First-principles data

As2Cd2Sr [#164], (0001)-oriented surface, slab thickness = 22.0 Å by PBE (remark: doubtful: the gap is so narrow that the bands may be crossed or inverted) → calculated electronic band gap 0.1 eV